Simulation summary

According to HISS, the (1 1 0) face of cubic VMo3 (space group Fm-3m) (4.4 Å thick) (remark: doubtful: it includes the strain energy of another functional's geometry) has a surface energy of 3.40 J/m2. At the HSE12 level, the (100) surface of OsAl2 (space group I4/mmm) (9.5 Å film) (remark: doubtful: it includes the strain energy of another functional's geometry) shows a surface energy of 3.15 J/m2. According to HSE06, the (1 1 0) face of tetragonal Mn4FeNi5 (space group P4/mmm) (7.7 Å thick) (remark: doubtful: it includes the strain energy of another functional's geometry) has a surface energy of 1.79 J/m2. At the MS1 level, the (11-20) face of trigonal RbSnInCl6 (space group P312) (10.6 Å thick) (remark: doubtful: it includes the strain energy of another functional's geometry) shows a surface energy of 0.09 J/m2. At the r2SCAN+D3(BJ) level, the (0 1 0) face of orthorhombic SrCaMgP2 (space group Cmc21) (8.2 Å thick) shows a surface energy of 1.08 J/m2. According to HSE06, the (1 0 0) face of monoclinic PtNi2 (space group C2/m) (3.9 Å thick) (remark: doubtful: it includes the strain energy of another functional's geometry) has a surface energy of 1.57 J/m2. According to BLYP, the (0 0 1) face of tetragonal Sr2AlO4 (space group I4/mmm) (12.4 Å thick) (remark: doubtful: it includes the strain energy of another functional's geometry) has a surface energy of 0.57 J/m2. According to r2SCAN, the (1 1 0) face of monoclinic W5Ag2 (space group C2/m) (13.1 Å thick) has a surface energy of 2.81 J/m2. At the vdW-DF3-opt2 level, the (0 0 1) face of orthorhombic TaRh (space group Pmma) (14.3 Å thick) (remark: doubtful: it includes the strain energy of another functional's geometry) shows a surface energy of 2.71 J/m2. According to LDA, the (10-10) face of trigonal Cs2BiF6 (space group P-3m1) (16.8 Å thick) (remark: doubtful: it includes the strain energy of another functional's geometry) has a surface energy of 0.23 J/m2. At the vdW-DF level, the (11-20) face of trigonal AlB3P2As2 (space group P3m1) (6.7 Å thick) (remark: doubtful: it includes the strain energy of another functional's geometry) shows a surface energy of 0.51 J/m2. According to r2SCAN, the (0 1 0) face of orthorhombic CsRbPb2Bi2 (space group Imm2) (10.5 Å thick) has a surface energy of 0.20 J/m2. At the PET-MAD-S 1.6 (machine-learned potential) level, the (100) surface of FrK2NbO4 (space group I-42m) (16.2 Å film) shows a surface energy of 0.38 J/m2. According to r2SCAN, the (1 0 0) face of tetragonal LaCo2SiP (space group I4mm) (7.9 Å thick) (remark: doubtful) has a surface energy of 1.51 J/m2. According to PBEsol, the (11-20) face of trigonal MgIn6Sn2 (space group P-3m1) (10.3 Å thick) has a surface energy of 0.43 J/m2. According to HISS, the (1 0 0) face of monoclinic Cs5F4Cl (space group C2/m) (12.5 Å thick) (remark: doubtful: it includes the strain energy of another functional's geometry) has a surface energy of 0.18 J/m2. According to HSE06, the (11-20) surface of Co4Pd (space group R-3m) (5.1 Å film) (remark: doubtful: it includes the strain energy of another functional's geometry) has a surface energy of 1.69 J/m2. According to SevenNet-0 (machine-learned potential), the (111) surface of YbIn3 (space group Pm-3m) (5.3 Å film) has a surface energy of 0.45 J/m2. At the AM05 level, the (0 1 0) face of monoclinic Ta2Mo2C3 (space group C2/m) (6.2 Å thick) (remark: doubtful: it includes the strain energy of another functional's geometry) shows a surface energy of 3.67 J/m2. At the HSE06 level, the (0001) face of rhombohedral Ni3AuBi8 (space group R-3) (3.7 Å thick) (remark: doubtful: it includes the strain energy of another functional's geometry) shows a surface energy of 0.36 J/m2. At the MACE-MPA-0 (machine-learned potential) level, the (0 1 0) face of orthorhombic Hg2Zn3Se4Te (space group Imm2) (8.4 Å thick) shows a surface energy of 0.19 J/m2. At the r2SCAN+D3(BJ)-ATM level, the (11-20) face of trigonal BaVRuO6 (space group P312) (7.7 Å thick) (remark: not the ground state; doubtful: it includes the strain energy of another functional's geometry) shows a surface energy of 0.55 J/m2. At the MACE-MPA-0 (machine-learned potential) level, the (1 0 0) face of monoclinic Zr3W3N4 (space group C2) (11.8 Å thick) shows a surface energy of 1.73 J/m2. At the PBEsol level, the (1 0 0) face of orthorhombic KNi2Sb2P2 (space group Immm) (9.4 Å thick) shows a surface energy of 0.88 J/m2. According to HSE06, the (1 0 0) face of tetragonal Cu2InAlTe4 (space group I-42m) (6.1 Å thick) has a surface energy of 0.46 J/m2. At the SevenNet-l3i5 (machine-learned potential) level, the (11-20) face of trigonal InGa2N2As (space group P3m1) (3.6 Å thick) shows a surface energy of 0.35 J/m2. According to PET-OMAD-S (machine-learned potential), the (1 1 1) face of body-centered cubic strontium (13.5 Å thick) has a surface energy of 0.38 J/m2. According to PBEsol, the (0 1 0) face of orthorhombic Pb5Se4Te (space group Immm) (9.3 Å thick) has a surface energy of 0.27 J/m2. At the LDA level, the (1 1 0) face of tetragonal FeRhPd (space group P4/nmm) (7.6 Å thick) (remark: doubtful: it includes the strain energy of another functional's geometry) shows a surface energy of 2.63 J/m2. According to rev-vdW-DF2, the (110) surface of PbO2 (space group I4/m) (15.9 Å film) (remark: doubtful: it includes the strain energy of another functional's geometry) has a surface energy of 0.49 J/m2. According to BLYP, the (0 0 1) face of orthorhombic ZrTa5Mo6 (space group Immm) (6.8 Å thick) (remark: doubtful: it includes the strain energy of another functional's geometry) has a surface energy of 2.23 J/m2. At the PET-OMat-S (machine-learned potential) level, the (11-20) face of hexagonal Hf2N2Se (space group P63/mmc) (5.4 Å thick) shows a surface energy of 1.22 J/m2.